Simulation summary

| Compound | Case | Functional | Remark | Removal energy of the most easily removed site found, with surface species providing any ligands [eV] |
|---|---|---|---|---|
| initially bare Cu(110), after adsorbing 8.4 F per nm² | removal of one surface atom as Cu(g), 0.72 nm² cell | RPBE//r2SCAN+rVV10 | not checked against measurements; an upper bound | 3.18 |
| initially clean Si(111)-(2×2) adatom–rest-atom surface after adsorption of 3.9 H atoms per nm² | removal of one surface atom as SiH(g), 1.53 nm² cell | RPBE//r2SCAN+rVV10 | not checked against measurements; an upper bound | 4.45 |
| F-covered Al(111) at a coverage of 1.2 F atoms/nm², starting from the clean surface | removal of one surface atom as AlF(g), 0.83 nm² cell | rev-vdW-DF2//r2SCAN+rVV10 | not checked against measurements; an upper bound | 1.92 |
| restructured surface of fluorine-containing amorphous HfO₂ following uptake of 6.7 HF per nm² | removal of one surface atom as HfF4(g), 1.20 nm² cell | RPBE//r2SCAN+rVV10 | not checked against measurements; a rebuilt layer, which a real surface needn't reach; an upper bound; one patch of a glass that a learned potential made | 0.80 |